DFT results

crystal, symmetry, system, method, remark, ω_max(Γ) [1/cm]
H4SnAs2F2, C2/m, -, LDA, without LO-TO splitting, 2186
Co1 P1 Ta4, "I422, tetragonal", -, PBEsol, without LO-TO splitting, 398
chalcopyrite LiInSe2, I-42d, -, r2SCAN+D4, without LO-TO splitting, 355
Ag1 Al1 Cu1, "P3̄m1, trigonal", -, HSE06, without LO-TO splitting, 270
Mg1 N1 Sc1 Zr2, "P4/mmm, tetragonal", -, PET-OMat-S (machine-learned potential), without LO-TO splitting, 508
TiPdPtGa, F-43m, on the lattice of TiPdNiGa, PBEsol, without LO-TO splitting, 248
Br2 Cl1 Y1, "C2/m, monoclinic", +1.5% (001) biaxial strain, PET-MAD-S 1.6+D3(BJ) (machine-learned potential), without LO-TO splitting, 260
F6 Hg1 Si1, "R3̄, rhombohedral", -, r2SCAN, doubtful; without LO-TO splitting, 697
TaV2MoO6, R3, at 2.5 GPa, SevenNet-l3i5 (machine-learned potential), without LO-TO splitting, 693
Cd3 Mg2 Se5, "R3̄m, rhombohedral", -, PET-OMAD-S (machine-learned potential), without LO-TO splitting, 277
Cu2 In1 Sc1, "Fm3̄m, cubic", in the unit cell of GdCu₂In, HSE12s, without LO-TO splitting, 181
Li3UO4, I4/mmm, +3% uniaxial strain along [100], PBEsol+U, doubtful; without LO-TO splitting, 607
Mo2 Si8 Ta1 W1, "Pmmm, orthorhombic", -, PET-OMat-S (machine-learned potential), without LO-TO splitting, 423
Pd5 Ti3, "P4/mmm, tetragonal", -, r2SCAN, without LO-TO splitting, 262
Pb5Si7, P3m1, -, PBEsol, without LO-TO splitting, 446
CaPbSeO6, P312, -, LDA, without LO-TO splitting, 656